DFT results

compound  space group  theory  result
Y2IrAl4Ge2  I4/mmm  DFT (r2SCAN)  yttrium 4d density of states at the Fermi energy per eV per yttrium atom 0.46; iridium 5d density of states at the Fermi energy per eV per iridium atom 0.12; aluminum 3p density of states at the Fermi energy per eV per aluminum atom 0.089; germanium 4s density of states at the Fermi energy per eV per germanium atom 0.005; germanium 4p density of states at the Fermi energy per eV per germanium atom 0.14
CrPS4  C2/m  r2SCAN+rVV10  effective mass of holes in the b direction 0.92 mₑ; hole effective mass along the a axis 1.5 mₑ
FeV2Se4  C2/m  DFT (r2SCAN)  volume per atom 19.3 Å3/atom
Li2SrCoO4  I-42m  r2SCAN+U  magnetization M 0.62 μB per atom